Simulation summary

Task: estimate the optB88-vdW//rev-vdW-DF2 result for the reaction CHCHCCHO* → CHCHCCH* + O* on Ir(100) (remark: not checked against measurements).
Answer: reaction energy relative to isolated adsorbed species, without coadsorbate interactions 0.01 eV

Task: estimate the RPBE//rev-vdW-DF2 result for breakdown of RhCl(PF3)2 already adsorbed on rhodium (211) into RhCl(PF3)* and PF3* (remark: this method puts whole depositions too far uphill; a bond is so stretched that an adsorbate may be little more than its pieces).
Answer: reaction energy relative to isolated adsorbed species, without coadsorbate interactions -0.90 eV

Task: estimate the r²SCAN+rVV10//rev-vdW-DF2 result for N2H4* → NH2NH* + H* on Ru(0001) precovered with 5.9 C2H5/nm² (surface cell area 1.02 nm²) (remark: not checked against measurements).
Answer: reaction energy relative to isolated adsorbed species, without coadsorbate interactions -0.93 eV

Q: What does RPBE//rev-vdW-DF2 give for the Al(C2H5)2 + RuCl2(CO)3 → Al(C2H5)2Cl + RuCl(CO)3 reaction with all species adsorbed on Al/Ru-terminated RuAl(110) (remark: this method puts whole depositions too far uphill)?
A: The reaction energy relative to isolated adsorbed species, without coadsorbate interactions is -0.45 eV.

Task: estimate the r²SCAN+rVV10//rev-vdW-DF2 result for the surface reaction ZrCpCl3* + AlH2* → ZrCpCl2* + AlH2Cl* on the Al-terminated (110) surface of D0_23 ZrAl3 (remark: this method puts whole depositions too far uphill).
Answer: reaction energy relative to isolated adsorbed species, without coadsorbate interactions -0.73 eV